First-principles data

Q: What does HSE06 on r²SCAN geometries give for an O atom (bonded to 2 In and 1 Ga at 1.91 to 2.10 Å) in amorphous In-Ga-O with In:Ga = 3:1 (pristine, quenched model 5) (remark: such values missed their lab check; a learned potential made the glass)?
A: The ¹⁷O NMR quadrupolar coupling parameter C_Q is 4.77 MHz.